r2SCAN gives Mo on Hf's site in HfO2 (Pca21) a nearest-neighbour distance d_NN of Mo (neighbour: O), charge -3 of 2.08 Å, an off-centre displacement of the Mo atom at charge -3 of 0.63 Å, a nearest-neighbour distance d_NN of Mo (neighbour: O), charge -4 of 2.12 Å and an off-centre displacement of the Mo atom at charge -4 of 0.70 Å.